DFT results

Formula, Space group, System, Method, Remark, Result
AlRu4, I4/m, -, GGA-PBEsol, -, theoretical electronic band gap 0.00 eV
AlZn7Ba2, P-4m2, -, GGA-PBEsol, -, average DOS within approximately ±0.2 eV of the Fermi level 0.649 states/eV per atom
Al6C3N2, R-3m, -, HSE, -, theoretical Eg^dir 1.307 eV
Pt2VS6, P-3m1, -, TM, -, average DOS within approximately ±0.2 eV of the Fermi level 0.281 states/eV per atom; near-EF spin polarization 71.29 %; largest local magnetic moment (spin contribution) 1.238 μ_B
GaBi2SbTe6, P1, -, r²SCAN+rVV10, -, ΔHf -0.22 eV atom⁻¹
In3AlBr12, C2, +2.4% biaxial strain in the (100) plane, rev-vdW-DF2, -, theoretical Eg^dir 2.244 eV
Ti6Ge2Si, P-62m, -, HSE, -, elastic modulus C33 189.6 GPa; elastic modulus C44 104.1 GPa; polycrystalline Poisson's ratio ν (Hill average) 0.254; polycrystalline longitudinal sound velocity 7.049 km/s; transverse elastic wave velocity in the polycrystal 4.046 km/s; Debye temperature ΘD from the average sound velocity 532.5 K
C10H8N6, P2_1, at 1.5 GPa, HISS, doubtful, harmonic average of the effective mass of holes over crystal directions 5.887 m_e
Li3CsS2, P-4m2, -, optB88-vdW, -, theoretical Eg^dir 2.450 eV
Pb2Sn2GeSTe4, Imm2, +0.5% biaxial strain in the (001) plane, r²SCAN, -, average volume per atom 32.0 Å3/atom
Pd3Si, Pm-3m, -, SG4, -, K0 212 GPa
NpAl3, Pm-3m, -, r²SCAN, not the ground state; without LO-TO splitting, highest optical phonon frequency at Γ 278 1/cm